Simulation summary

Calculations on SbGa₃P₂As₂ [Cm] with PBEsol+D3(BJ) (remark: doubtful: it includes the strain energy of another functional's geometry) yield a heat of formation of -0.1 eV per atom.
Calculations on CrB-type LaGa [Cmcm] with DFT (PBEsol) yield a heat of formation of -0.6 eV per atom.
With PET-OMat-S+D3(BJ) (machine-learned potential), we obtain for Cd₇S₂Se₂Te₃ [R3m] a heat of formation of -0.5 eV per atom.
Calculations on HfGa2 [Cmcm] with DFT (PBEsol) yield a heat of formation of -0.4 eV per atom.
Calculations on AuAlF₅ (gold aluminum fluoride) [P4/n] with r2SCAN+D3(BJ)-ATM+SOC (remark: doubtful: it includes the strain energy of another functional's geometry) yield a heat of formation of -2.4 eV per atom.
With r2SCAN+rVV10, we obtain for Pt5GeP [P4/mmm] a heat of formation of -0.3 eV per atom.
Calculations on Ge3Sn2Se2Te3 [C2/m] with r2SCAN meta-GGA yield a heat of formation of -0.1 eV per atom.
Calculations on the Ag-Zn compound AgZn₅ [P-62m] with LAK (remark: doubtful: it includes the strain energy of another functional's geometry) yield a heat of formation of 0.0 eV per atom.
Calculations on Cu₄CdHgSn₂Se₄Te₄ [Amm2] with DFT (PBEsol) yield a heat of formation of -0.2 eV per atom.
Calculations on ScAu6Zn [C2/m] (C2/m order) with HSE06 hybrid DFT (remark: doubtful: it includes the strain energy of another functional's geometry) yield a heat of formation of -0.3 eV per atom.
With r2SCAN meta-GGA, we obtain for the Mg-Y-Au compound MgYAu₂ [P4/mmm] a heat of formation of -0.8 eV per atom.
With rev-vdW-DF2, we obtain for Bi₂In₂Sb₂Te₉ [C2/m] a heat of formation of -0.2 eV per atom.